First-principles data

HfZrO4 (space group Pc), Ta_Hf-O_i associate, polar orthorhombic phase, Hf and Zr in alternate (001) planes, charge -2, spin 1/2, about C1 symmetry, nucleus: Zr with 7 O at 2.03 to 2.30 Å, 3.42 Å from the atom with the most spin / hybrid DFT (HSE06) (remark: hardly checked against measurements for such a metal; the isotropic part lacks core polarization) / anisotropic component (A∥ − A_iso)/2 of the ⁹¹Zr hyperfine tensor: 0.42 MHz
monoclinic ZrO2 (space group P21/c), Cl on O's site next to Mg on Zr's site, charge -2, spin 1/2, on the O site with 3 Zr at a mean 2.09 Å, about C1 symmetry, nucleus: Zr with 6 O at 2.12 to 2.29 Å and 1 Cl at 2.48 Å, with the most spin / DD-PBE0 on HSE06 geometries (remark: hardly checked against measurements for such a metal; the orbital term is left out, and may be large; the isotropic part lacks core polarization) / anisotropic component (A∥ − A_iso)/2 of the ⁹¹Zr hyperfine tensor: -10.9 MHz